DFT results

Task: estimate the GGA-PBEsol result for a Bi substitutional on Sn (Bi_Sn) in ZrRhSn (space group No. 190) (1 in 12).
Answer: N(E) within ~0.4 eV of EF 0.418 states/eV per atom

Q: What does vdW-DF3-opt2 give for Ti3In (space group I4/mmm) (remark: doubtful: it includes the strain energy of another functional's geometry)?
A: The heat of formation is -0.14 eV atom⁻¹.

Task: estimate the MACE-MPA-0 (machine-learned potential) result for Rb2CdZn2O4 (space group No. 12).
Answer: atomic volume 17.0 Å^3/atom

Q: What does optPBE-vdW give for Au7CuIn2Sb2 (space group No. 69)?
A: The N(E) within ~0.4 eV of EF is 0.426 states/eV per atom.

Task: estimate the TM result for Sc3UCo6Ge2 (space group No. 156).
Answer: N(E) within ~0.4 eV of EF 1.059 states/eV per atom

Q: What does GGA-PBEsol give for a (100)-oriented Sc4Bi2O surface (space group No. 139) (8.6 Å film)?
A: The surface energy γ is 1.04 J/m².

Task: estimate the r²SCAN result for a neutral Te-on-Cr antisite (Te_Cr) in CsCrTe2 (space group No. 166) (28-atom cell).
Answer: calculated max. energy gap near EF 0.736 eV and calculated E_LUMO − E_HOMO 0.000 eV

Task: estimate the GGA-PBEsol result for the (10-10) surface of SrPd2In (space group P63/mmc) (11.9 Å film).
Answer: N(E) within ~0.2 eV of EF 0.463 states/eV per atom

Q: What does r²SCAN+D3(BJ)+SOC give for a (100)-oriented Cs2CuAuCl2Br4 surface (space group No. 139) (11.2 Å film)?
A: The surface energy γ is 0.24 J/m².

Q: What does TPSS give for Ta3Nb2Au (space group No. 123)?
A: The N(E) within ~0.4 eV of EF is 0.975 states/eV per atom.

Q: What does HSE12 give for a Nb substitutional on Hf (Nb_Hf) in Zn2HfO4 (space group No. 55) (1 in 4)?
A: The calculated E_LUMO − E_HOMO is 2.380 eV, the net spin magnetic moment per cell is 1 Bohr magnetons and the largest local spin magnetic moment μ_spin is 0.789 Bohr magnetons.

Task: estimate the GGA-PBEsol result for a (11-20) film of BaAlSnH (about 11 Å thick (on the ordered crystal's own axes), with I for the outermost H).
Answer: geometric thickness (center to center of the outermost atoms) 13.20 Å and minimum distance d_min from a substitution site to any atom in the rest of the slab 2.664 Å